{"compound": "ordered Zn₀.₆Cd₀.₄S₀.₆Se₀.₄", "space_group": "#71", "method": "DFT-PBEsol", "volume [Å³/atom]": 18.3}
{"compound": "ordered Nb₂Se₀.₇₅S₀.₂₅", "space_group": "#107", "method": "rVV10", "volume [Å³/atom]": 19.4}
{"compound": "Mg₅Y", "space_group": "#155", "method": "MEAM (force field)", "volume [Å³/atom]": 24.0}
{"compound": "ordered Hf₀.₅Zr₀.₅S₁.₅Te₀.₅", "space_group": "#6", "method": "rev-vdW-DF2", "volume [Å³/atom]": 24.5}
{"compound": "La₃LuNi₄Sn₂", "space_group": "#38", "method": "PET-OMat-S (machine-learned potential)", "volume [Å³/atom]": 21.6}
{"compound": "CaPb₄Te₂Se₃", "space_group": "#8", "method": "DFT-PBEsol", "volume [Å³/atom]": 30.0}
{"compound": "ordered Na₀.₂₅Li₀.₇₅N₃", "space_group": "#12", "method": "PET-MAD-S 1.6 (machine-learned potential)", "volume [Å³/atom]": 11.6}
{"compound": "ordered TaW₄.₅Mo₀.₅", "space_group": "#164", "method": "DFT-PBEsol", "volume [Å³/atom]": 15.9}
{"compound": "HfTaPt2Si2", "space_group": "Pmn21", "method": "DFT-r2SCAN", "volume [Å³/atom]": 15.5}
{"compound": "K₆AsBi", "space_group": "#187", "method": "DFT-r2SCAN", "volume [Å³/atom]": 41.3}
{"compound": "ordered Hf₁.₅Zr₀.₅NbVN₄", "space_group": "#1", "method": "DFT-HSE06", "volume [Å³/atom]": 10.8}
{"compound": "MoSe₃", "space_group": "#63", "method": "GFN1-xTB (tight binding)", "volume [Å³/atom]": 23.4}